NaCuCr2F8 (space group Immm) / DFT-PBEsol / theoretical density: 3.829 g/cc / mean nearest-neighbour distance: 1.954 Å / unit-cell edge length a: 6.110 Å / unit cell dimension b: 6.723 Å / unit-cell parameter c: 7.232 Å / mean Cu-site bond distance (CN = 4): 2.059 Å
Sc (space group Im-3m) / DFT-PBE / theoretical density: 3.002 g/cc / mean nearest-neighbour distance: 3.185 Å / unit-cell edge length a: 3.678 Å / mean Sc-site bond distance (CN = 8): 3.185 Å [experimental value: a = 3.752 Å (β, bcc, 1623 K); Sc (hex, P63/mmc): density 2.99 g/cm³]
MgNb2O6 (magnesium niobate) (space group Cmmm) / DFT-PBEsol / theoretical density: 4.950 g/cc / mean nearest-neighbour distance: 1.944 Å / unit-cell edge length a: 6.599 Å / unit cell dimension b: 6.721 Å / unit-cell parameter c: 9.260 Å [experimental value: MgNb2O6 (magnocolumbite, Pbcn): density 4.99 g/cm³]
Pb3HfTi2O9 (lead hafnium titanium oxide) (space group P4/mmm) / DFT-PBE / theoretical density: 8.752 g/cc / mean nearest-neighbour distance: 2.151 Å / unit-cell edge length a: 4.051 Å / unit-cell parameter c: 12.02 Å / mean Hf-site bond distance (CN = 6): 2.056 Å
intermetallic NiRhCo2 (space group P3m1) / DFT-PBEsol / theoretical density: 10.18 g/cc / mean nearest-neighbour distance: 2.453 Å / unit-cell edge length a: 2.553 Å / unit-cell parameter c: 8.075 Å / mean Ni-site bond distance (CN = 12): 2.535 Å
Pt3Al3BC (space group Amm2) / DFT-PBE / theoretical density: 9.575 g/cc / mean nearest-neighbour distance: 2.162 Å / unit-cell edge length a: 2.800 Å / unit cell dimension b: 7.039 Å / unit-cell parameter c: 12.13 Å / mean Al-site bond distance (CN = 2): 2.244 Å
Sr2CeWS6 (strontium cerium tungsten sulfide) (space group P4/mmm) / DFT-PBEsol / theoretical density: 4.709 g/cc / mean nearest-neighbour distance: 2.633 Å / unit-cell edge length a: 4.958 Å / unit-cell parameter c: 9.919 Å / mean Sr-site bond distance (CN = 12): 3.507 Å
CuInO2 (copper indium oxide) (space group Pna2_1) / DFT-PBE / theoretical density: 4.916 g/cc / mean nearest-neighbour distance: 1.901 Å / unit-cell edge length a: 6.657 Å / unit cell dimension b: 6.646 Å / unit-cell parameter c: 6.424 Å / smallest separation between any copper atom and another atom: 1.840 Å
AlSb (space group P-6m2) / DFT-PBE / theoretical density: 5.379 g/cc / mean nearest-neighbour distance: 3.130 Å / unit-cell edge length a: 3.254 Å / unit-cell parameter c: 5.006 Å / mean Al-site bond distance (CN = 12): 3.192 Å [experimental value: AlSb (F-43m): density 4.26 g/cm³ (300 K)]
cubic perovskite potassium bismuthate, at 2 GPa / DFT-PBEsol / theoretical density: 6.711 g/cc / mean nearest-neighbour distance: 2.265 Å / mean Bi-site bond distance (CN = 6): 2.092 Å
H4AsF (space group P63mc) / DFT-PBEsol (remark: doubtful) / theoretical density: 1.084 g/cc / unit-cell edge length a: 6.026 Å / unit-cell parameter c: 9.547 Å
RhNiCuAl (space group P4mm) / DFT-PBEsol / theoretical density: 8.588 g/cc / mean nearest-neighbour distance: 2.482 Å / unit-cell edge length a: 2.949 Å / unit-cell parameter c: 5.606 Å / mean Rh-site bond distance (CN = 14): 2.704 Å
GaInO3 (gallium indium oxide) (space group R-3) / DFT-PBEsol / theoretical density: 6.916 g/cc / mean nearest-neighbour distance: 1.987 Å / unit-cell edge length a: 5.237 Å / unit-cell parameter c: 14.11 Å / mean In-site bond distance (CN = 6): 2.192 Å
GaSb (gallium antimonide) (space group I-4m2) / DFT-PBEsol / theoretical density: 6.959 g/cc / mean nearest-neighbour distance: 2.834 Å / unit-cell edge length a: 5.457 Å / unit-cell parameter c: 3.069 Å / smallest separation between any gallium atom and another atom: 2.834 Å [experimental value: GaSb (zincblende, F-43m): density 5.6 g/cm³ (300 K)]
Ta2Nb2WGe5 (tantalum niobium tungsten germanide) (space group R-3m) / DFT-PBEsol / theoretical density: 10.49 g/cc / mean nearest-neighbour distance: 2.576 Å / unit-cell edge length a: 3.663 Å / unit-cell parameter c: 44.72 Å / mean Ge-site bond distance (CN = 6): 2.587 Å
spinel magnesium gallate (space group Fd-3m), +3% biaxial strain in the (001) plane / DFT (LDA) / theoretical density: 5.212 g/cc / mean nearest-neighbour distance: 1.961 Å / shortest Mg–neighbor distance in the first coordination shell: 1.975 Å / longest Mg–X distance (X = first-shell neighbor): 1.975 Å / (001) out-of-plane strain: -3.747 % [experimental value: unstrained MgGa2O4 (spinel, Fd-3m): density 5.298 g/cm³ (X-ray density)]
ordered Sn0.125Si0.875 (space group P3m1) / DFT-r2SCAN / theoretical density: 3.014 g/cc / mean nearest-neighbour distance: 2.383 Å / unit-cell edge length a: 3.930 Å / unit-cell parameter c: 12.99 Å / mean Sn-site bond distance (CN = 4): 2.521 Å
intermetallic Ag2AuSn (space group Pmm2) / DFT-PBEsol / theoretical density: 12.09 g/cc / mean nearest-neighbour distance: 2.912 Å / unit-cell edge length a: 4.797 Å / unit cell dimension b: 5.975 Å / unit-cell parameter c: 5.093 Å / mean Au-site bond distance (CN = 12): 2.953 Å
intermetallic MnFe2PtCo8 (space group Pmm2) / DFT-PBEsol / theoretical density: 10.54 g/cc / mean nearest-neighbour distance: 2.456 Å / unit-cell edge length a: 3.530 Å / unit cell dimension b: 3.538 Å / unit-cell parameter c: 10.52 Å / mean Co-site bond distance (CN = 12): 2.486 Å
intermetallic NbRuMo2 (space group Fm-3m) / DFT-PBEsol / theoretical density: 10.47 g/cc / mean nearest-neighbour distance: 2.708 Å / unit-cell edge length a: 6.255 Å / mean Ru-site bond distance (CN = 8): 2.708 Å
VSi2 (vanadium disilicide) (space group I4/mmm) / DFT-PBE / theoretical density: 4.587 g/cc / mean nearest-neighbour distance: 2.573 Å / unit-cell edge length a: 3.149 Å / unit-cell parameter c: 7.821 Å / mean V-site bond distance (CN = 10): 2.582 Å [experimental value: VSi2 (C40, P6222): density 4.628 g/cm³ (X-ray)]
HfGa (space group P-6m2) / DFT-PBEsol / theoretical density: 11.00 g/cc / mean nearest-neighbour distance: 2.900 Å / unit-cell edge length a: 3.070 Å / unit-cell parameter c: 4.591 Å / mean Ga-site bond distance (CN = 12): 2.985 Å
CuCoS2 (space group R-3m) / DFT-PBEsol / theoretical density: 5.912 g/cc / mean nearest-neighbour distance: 2.314 Å / unit-cell edge length a: 3.298 Å / unit-cell parameter c: 16.69 Å / mean Cu-site bond distance (CN = 6): 2.456 Å
LiCaAlF6 (lithium calcium aluminum fluoride) (space group P-31m) / DFT-PBE / theoretical density: 2.669 g/cc / mean nearest-neighbour distance: 1.959 Å / unit-cell edge length a: 5.138 Å / unit-cell parameter c: 10.23 Å [experimental value: LiCaAlF6 (trigonal, P-31c): density 2.99 g/cm³ (300 K)]